Simulation summary

crystal; space group; case; functional; remark; result
regular Si-O bond near the interface of HfO2/nitrided SiO2 on Si(001); -; 1.4 Å into the amorphous SiO2 from interface 2, the first interface of SiO2 with HfO2, total charge 0, reaction: Si-O + H2O → Si-OH + H-O; HSE06; "one path at one site in one model; not checked against measurements"; "energy of the transition state relative to the neutral site alone and H2O in the gas 1.00 eV; energy of the final state relative to the neutral site alone and H2O in the gas 0.59 eV"
baddeleyite (ZrO2); -; H_i–Nb_Zr pair, ground-state configuration in each charge state; DD-r2SCAN; "the supercell may bias an open shell's anisotropy; not checked against measurements"; "slope of the formation energy with tensile biaxial strain in the (001) plane (charge -1, Fermi level at the valence band top) -90 meV/%; slope of the formation energy with tensile strain under uniaxial stress along [100] (charge -1, Fermi level at the valence band top) -59 meV/%"
amorphous In-Zn oxide (In:Zn = 2:1); -; "O atom (neighbours Zn at 1.92 Å (which has 4 O), In at 2.05 Å (5 O), In at 2.12 Å (5 O); 2.5 Å from the defect) at an O vacancy (charge +2; the missing O was bonded to 3 In and 1 Zn; nearest metals In at 2.3 Å, In at 2.5 Å, In at 2.6 Å, In at 2.8 Å and Zn at 2.9 Å), 1 eV broadening, energy scale calibrated to ZnO's measured peak"; r2SCAN with half a core hole; "not checked against measurements; a learned potential made the glass; includes a lasting rearrangement of the glass"; "peak cross-section of the O K-edge absorption (1st of 5 peaks) 0.83 Mb; peak cross-section of the O K-edge absorption (2nd of 5 peaks) 0.88 Mb; peak cross-section of the O K-edge absorption (3rd of 5 peaks) 0.81 Mb; peak cross-section of the O K-edge absorption (4th of 5 peaks) 0.66 Mb; peak cross-section of the O K-edge absorption (5th of 5 peaks) 0.48 Mb"
amorphous GeSe2; -; one N2 molecule; r2SCAN on r2SCAN+rVV10 geometries; "not checked against measurements; a learned potential made the glass; in some cells counted from a lower form of the glass, or the top is approximate, as no saddle converged"; barrier to diffusion (highest point of the easiest path through the glass, relative to the lowest site, median over 5 cells) 0.81 eV
hydroxyl-covered β-Ga2O3(010) slab with 5.8 terminal and 5.8 bridging OH per nm² of surface; -; "surface O atom (bonded to 2 Ga, and to Si of the adsorbate; 0.6 Å below the adsorbate-free surface's top heavy atom) beside the adsorbed product of the step O-H* + Si2Cl6 → O-Si(SiCl3)Cl2* + HCl (SiCl3 = trichlorosilyl), surface concentration Γ = 0.73 nm⁻²"; HSE06 ΔSCF on r2SCAN+rVV10 geometries; "its lab check passed, but had no case like this; the product may have lower forms"; "core-level O 1s binding energy (from the vacuum level of the adsorbate-free surface, calibrated to one measured line) 536.27 eV; core-level O 1s binding-energy shift (relative to the substrate's own line) 0.51 eV"
ML GaSe/ML Al2Se3 vdW heterostructure (Al2Se3 in the polar α-In2Se3 phase); -; 1×1 on 1×1 supercell, polar layer strained to match, polarization pointing away from GaSe, which sits on the sixfold-coordinated side; rev-vdW-DF2; not checked against measurements; "valence band maximum relative to the vacuum above -5.890 eV; conduction band minimum relative to the vacuum above -4.981 eV"
CH2CO* → CH2* + CO* step on MnP-type RhSi(011) (setting b < a < c) with Si termination and 15.2 Si atoms nm⁻² of precoverage; -; surface cell area 1.58 nm²; optB88-vdW//rev-vdW-DF2; the same calculation in rev-vdW-DF2 missed its lab check on clean surfaces' barriers; "activation barrier from the adsorbed reactant 1.88 eV; energy of the transition state relative to the gas-phase reactant -0.08 eV"
amorphous ternary oxide containing gallium and zinc in a mole ratio of 5 to 1; -; "O atom (of a hydroxyl; neighbours Ga at 1.87 Å (which has 4 O), Ga at 1.91 Å (4 O); H at 1.009 Å; 1.01 Å from the defect) at interstitial H (charge +1; as a hydroxyl; nearest metals Ga at 2.4 Å, Ga at 2.5 Å, Ga at 2.5 Å, Zn at 3.0 Å and Ga at 3.1 Å), broadening of 1 eV, energy axis shifted so the ZnO peak matches experiment"; r2SCAN with half a core hole; "such values missed their lab check; a learned potential made the glass"; "onset of the O K-edge absorption (where the cross-section reaches 0.25 Mb) 534.64 eV; centroid of the O K-edge absorption (over 528 to 548 eV) 540.57 eV; peak energy of the O K-edge absorption (1st of 2 peaks) 538.4 eV; peak energy of the O K-edge absorption (2nd of 2 peaks) 541.2 eV"
O-terminated TiN(111) (1 ML of O on the sites of the next N layer, with H on one third of the O atoms); -; "F atom (bonded to Ti of the surface; accepting an H bond from O) of reacted ClF3 (split into Cl (on Ti), 2 × F (on Ti) and HF (with H from the slab, with no bond to the surface)), surface concentration Γ = 1.08 nm⁻²"; PBEsol ΔSCF on r2SCAN+rVV10 geometries; "not checked against measurements; an idealized termination; other products may be lower"; core-level F 1s binding-energy shift (relative to F bonded to Cl in gaseous ClF3, a mean over 3 such atoms, after adding the adsorbate-free surface's work function) -5.10 eV
reactant complex of the gas-phase ligand exchange Cu(acac)2 + SiH2I2 → Cu(acac)I + SiH2IOC(CH3)(CHC(CH3)(O)); -; "doublet; acac: acetylacetonate"; PBE0-D3(BJ)//ωB97X-D3(BJ); not checked against measurements; enthalpy at 298 K relative to the separated reactants -27.2 kJ/mol
rhombohedral YOF; -; P_O; HSE06; "a further charge may be stable; not checked against measurements"; highest stable charge 7 e
clean In0.5Ga0.5As(110) with adsorbed MoCl5; -; molecular adsorbate, areal density 0.69 nm⁻²; r2SCAN+rVV10; "this method missed its lab check; partly dissociated, with a bond stretched by over 18%; the alloy is an ordered stand-in"; adsorption energy (negative if bound) -2.31 eV
amorphous In-Ga-Zn-O (In:Ga:Zn = 3:2:1); -; "O atom (bonded to 3 In and 1 Zn; to 3 In without the defect; 2.51 Å from the defect) at an O vacancy holding one H (charge -1; as H on metal; the missing O was bonded to 1 In, 1 Ga and 1 Zn; nearest metals Zn at 1.9 Å, Ga at 1.9 Å, In at 2.2 Å, Ga at 3.2 Å and In at 3.7 Å)"; HSE06 on r2SCAN geometries; "such values missed their lab check; a learned potential made the glass; metals trap two of the electrons, and in HSE06 such forms are almost never as stable as charge +1"; quadrupole coupling C_Q of ¹⁷O 3.33 MHz
BN; F-43m; Ti_B, charge 0, spin 1/2, about D2d symmetry, nucleus: Ti with 4 N at 1.85 Å, part of the defect and with the most spin; DD-PBE0 on HSE06 geometries; not checked against measurements; quadrupole coupling eQVzz/h of ⁴⁷Ti 41.5 MHz
amorphous In-Zn oxide (In:Zn = 1:5); -; "O atom (bonded to 4 Zn; 3.83 Å from the defect) at interstitial H (charge -1; as a hydroxyl; nearest metals Zn at 2.4 Å, Zn at 2.5 Å, Zn at 2.7 Å, Zn at 2.8 Å and In at 2.8 Å)"; r²SCAN; "such values missed their lab check; a learned potential made the glass; it may ionize in a larger cell; metals trap two of the electrons, and in HSE06 such forms are almost never as stable as charge +1; includes a lasting rearrangement of the glass"; "quadrupole coupling C_Q of ¹⁷O 3.17 MHz; field-gradient asymmetry η 0.59"
amorphous In-Ga-Zn-O (In:Ga:Zn = 4:1:1); -; "O atom (neighbours Ga at 1.86 Å (which has 4 O), Zn at 2.02 Å (4 O), In at 2.24 Å (5 O), In at 2.43 Å (6 O); 2.14 Å from the defect) at an O vacancy (charge +2; the missing O was bonded to 2 In and 1 Ga; nearest metals In at 2.0 Å, Ga at 2.1 Å, In at 2.7 Å, Zn at 3.1 Å and Ga at 3.1 Å)"; HSE06 on r2SCAN geometries; "such values missed their lab check; a learned potential made the glass"; "quadrupole coupling C_Q of ¹⁷O -2.44 MHz; field-gradient asymmetry η 0.83"
amorphous Ga-Zn oxide (Ga:Zn = 1:5); -; "Zn atom (bonded to 4 O; to 5 O without the defect; 1.95 Å from the defect) at an O vacancy (charge 0; the missing O was bonded to 1 Ga and 3 Zn; nearest metals Ga at 1.4 Å, Zn at 1.7 Å, Zn at 2.0 Å, Zn at 2.3 Å and Zn at 3.4 Å)"; r²SCAN; "such values missed their lab check; a learned potential made the glass"; "quadrupole coupling C_Q of ⁶⁷Zn -31.6 MHz; field-gradient asymmetry η 0.40"
Si; -; Te_Si–Pt_Si pair, spin-polarized, total moment 1 μB at charge state +1 and 0 μB at charge state 0; HSE06 + one-dimensional multiphonon theory; "the spin is unsure; from an extrapolated curve; other routes probably dominate; such values missed their lab check badly, and real capture can be far faster"; "direct multiphonon capture cross-section at 300 K (hole capture at charge 0) 1.9e-18 cm²; direct multiphonon capture cross-section at 150 K (hole capture at charge 0) 4e-21 cm²; direct multiphonon capture cross-section at 450 K (hole capture at charge 0) 3.1e-17 cm²; direct multiphonon capture coefficient at 300 K (hole capture at charge 0) 3e-11 cm³/s; activation energy of the capture cross-section near 300 K (hole capture at charge 0) 0.20 eV"
amorphous In-Ga-Zn-O (In:Ga:Zn = 1:4:1); -; In atom (bonded to 5 O at 2.04 to 2.22 Å), defect-free, melt-quenched sample 3; LAK on r2SCAN geometries; "such values missed their lab check, which had only other elements; a learned potential made the glass"; quadrupole coupling C_Q of ¹¹⁵In 126 MHz
GaN; -; Mn_Ga–In_Ga pair, charge -1, spin 5/2, about Cs symmetry, nucleus: In with 4 N at 2.08 to 2.11 Å, part of the defect, 3.21 Å from the atom with the most spin; DD-PBE0 on HSE06 geometries; the isotropic part lacks core polarization; "isotropic ¹¹⁵In hyperfine coupling a 9.37 MHz; axial ¹¹⁵In hyperfine coupling b (A∥ = a + 2b) 0.65 MHz"
bare AlN(10-10); -; "O atom (in C5H2F5O2; bonded to H and C, and to Al of the surface; donating an H bond to O) of reacted hexafluoroacetylacetone (enol) (split into C5H2F5O2 (on Al and N) and F (on Al)), coverage 1.08 per nm²"; r2SCAN ΔSCF on r2SCAN+rVV10 geometries; "not checked against measurements; other products may be lower"; "core-level O 1s binding-energy shift (relative to O bonded to H and C in gaseous Hhfac) -1.02 eV; initial-state part of the O 1s shift (relative to O bonded to H and C in gaseous Hhfac) 0.14 eV; final-state (screening) part of the O 1s shift (relative to O bonded to H and C in gaseous Hhfac) -1.16 eV"
interstitial H near the interfaces of the ZrO2/SiO2 stack on Si(001); -; 2.1 Å into amorphous SiO2 from interface 2, the first SiO2/ZrO2 interface, bonded to 1 O at charge +1 and to 1 Zr at charge -1; TASK; "one site in one model; shallow levels aren't counted"; stable charge across the gap of Si -1 e
single aluminum atom substituted into the tungsten lattice 4.6 Å beneath the (100) face; -; -; rev-vdW-DF2; this method missed its lab check on pure metals; substitution energy (Al taken from solid Al, W returned to solid W) 0.49 eV
initially clean Cu(111) with 9.1 F atoms added per nm²; -; recoil ejection of Cu from the surface, kick along the outward normal to Cu, 9 Cu-Cu and 2 Cu-F bonds to the surface, 1.33 Å below the highest atom, 0.66 nm² cell at 0 K, one trajectory at 5.908 eV recoil; r2SCAN molecular dynamics; may be off, as the trajectory didn't conserve energy well; "rise of the Cu (at 13.79 fs) 0.57 Å; rise of the Cu (at 25.24 fs) 1.02 Å; rise of the Cu (at 39.91 fs) 1.55 Å; rise of the Cu (at 55.65 fs) 2.07 Å; rise of the Cu (at 70.11 fs) 2.51 Å; rise of the Cu (at 89.39 fs) 3.03 Å"